One impact of a neutral 25 eV Ar atom on α-cristobalite SiO2(101) with 4.9 OCH3 per nm² (incident along the normal, aimed at a point 0.1 Å from the highest Si atom, on a line that passes 1.24 Å from H 1.9 Å above the top and 1.33 Å from C 0.8 Å above the top, slab at 0 K, at the moment of the greatest force on the projectile) was studied in r2SCAN molecular dynamics (remark: one trajectory, not a mean), where its net force on the projectile equals 19.3 eV/Å, its projectile–nearest O distance equals 1.75 Å and its projectile depth d below the host's uppermost atom (d < 0 above it) equals -1.36 Å. Within r2SCAN molecular dynamics, one impact of a neutral 15 eV Ar atom on F-dosed clean W(110), 14.2 F atoms/nm² (incident along the normal, on a line that passes 1.68 Å from F 1.6 Å above the top and 1.37 Å from F 1.3 Å above the top, slab at 0 K, at the moment of the greatest force on the projectile) (remark: one trajectory, not a mean) is found to have a net force on the projectile of 11.0 eV/Å, a projectile–nearest F distance of 1.97 Å, a projectile depth d below the host's uppermost atom (d < 0 above it) of -1.37 Å and an E_k(projectile) of 0.23 eV. Within r2SCAN molecular dynamics, one impact of a neutral 35 eV Ar atom on surface obtained by adding 10.2 Cl atoms per nm² to pristine Si(100) with tilted dimers in p(2×2) order (incident along the normal, aimed at a point 0.1 Å from the middle of the widest gap between the top atoms, on a line that passes 0.29 Å from Cl 1.1 Å below the top and 0.60 Å from Si 3.0 Å below the top, slab at 0 K, at the moment of the greatest force on the projectile) (remark: one trajectory, not a mean) is found to have a net force on the projectile of 48.3 eV/Å, a projectile–nearest Cl distance of 1.48 Å, a projectile depth d below the host's uppermost atom (d < 0 above it) of -0.12 Å and an E_k(projectile) of 9.92 eV. Within r2SCAN molecular dynamics, one impact of a neutral 25 eV Xe atom on Cl:Si0.5Ge0.5(100)-2×1 with one terminal Cl on each of the two atoms of every dimer (incident along the normal, on a line that passes 0.53 Å from Cl 2.0 Å above the top and 1.22 Å from Ge at the top, slab at 0 K, at the moment of the greatest force on the projectile) (remark: one trajectory, not a mean) is found to have a net force on the projectile of 19.9 eV/Å, a projectile–nearest Cl distance of 2.04 Å and an E_k(projectile) of 11.72 eV.